First-principles data

We ran r²SCAN on CaMgPd$_{5}$P$_{2}$ in P4/mmm, no. 123 and found that its lightness (L*) is 83, its CIELAB a* is 1, its colour coordinate b* is 5 and its CIELAB chroma is 6.

We ran r²SCAN on PdSbAs$_{2}$ in C2/m, no. 12 and found that its lightness (L*) is 81, its CIELAB a* is 0.00, its colour coordinate b* is -3 and its CIELAB chroma is 3.

When Ba3InGaGe2 in Imm2 is calculated with r²SCAN, the lightness (L*) is 72, the CIELAB a* is 0.00, the colour coordinate b* is -1 and the CIELAB chroma is 1.

We ran r²SCAN on Ti2IrPd in P4/mmm and found that its lightness (L*) is 78, its CIELAB a* is 4, its colour coordinate b* is 4 and its CIELAB chroma is 5.